Calculated properties

r²SCAN+rVV10 gives the (100) facet of NaGeTe2 (space group P2/c) (remark: may be polar) an E_surf of 0.47 J/m2.

r2SCAN predicts that the (30-31) facet of Mo3TiCs2O12 (space group P321) (remark: perhaps lowered by a distortion) has an E_surf of 0.24 J/m2.